| Formula | Case | Theory | Remark | Segregation energy from substitutional solution in bulk iridium (negative when the solute is bound) [eV] |
|---|---|---|---|---|
| Al at the Ir Σ3 (111)[1-10] symmetric tilt GB (fcc) | substituting for Ir 2.2 Å from the boundary plane, one solute atom per 0.77 nm² | r²SCAN | this method missed its lab check | -0.14 |